Simulation summary

| Crystal | Space group | Method | Result |
|---|---|---|---|
| Ba2IrRhSb2F2 | P-4m2 | PBEsol+DMFT | largest lasting moment of a d shell in the paramagnet 0.082 μB; largest instantaneous moment of a d shell 1.023 μB; mass enhancement of the quasiparticles 1.041 |
| monoclinic Ba1 Sn2 Te3 | C2/c, monoclinic | HSE | shortest distance between two atoms 2.992 Å |